DFT results

OH-terminated amorphous SiO₂ (4.1 OH nm⁻²), band of the antisymmetric deformation of SiH3 bonded to O (2 modes per cell) at the reacting site after the step O-H* + SiH3(NiPr2) → O-SiH3* + HNiPr2, in-plane cell area of 1.5 nm² by rev-vdW-DF2 (remark: not checked against measurements; one small patch, and a learned potential made the glass; the product may have lower forms) => infrared intensity I⊥ (per cell, field perpendicular to the surface plane) 61 km/mol